Crystal & Symmetry & Method & Strongest IR peak position [cm⁻¹] & Intensity of the strongest infrared line [km/mol] & IR intensity summed over all modes [km/mol] & Highest polar longitudinal optical phonon frequency [cm⁻¹] \\
\hline
Zn$_2$MgO$_3$ & Imm2 & r²SCAN & 445 & 786 & 2976 & 638 \\
Sc$_2$YN$_3$ & Immm & r²SCAN & 226 & 4237 & 14118 & 631 \\
RhPS & Pca2$_1$ & r²SCAN & 382 & 210 & 1007 & 483 \\
MgSiAsP & I2$_1$2$_1$2$_1$ & r²SCAN & 463 & 334 & 1626 & 492 \\
TaTl$_3$S$_4$ & I$\bar{4}$3m & r2SCAN+rVV10 and r2SCAN & 400 & 1231 & 2126 & 419 \\
Al$_4$CdAs$_4$S & R3m & r²SCAN & 357 & 1964 & 3593 & 473 \\
Mn$_2$CaSb$_2$ & P$\bar{3}$m1 & r2SCAN+rVV10 and HSE06 & 188 & 467 & 980 & 225 \\
double perovskite ReFeCa$_2$O$_6$ & - & PBEsol+U & 590 & 1483 & 10991 & 678 \\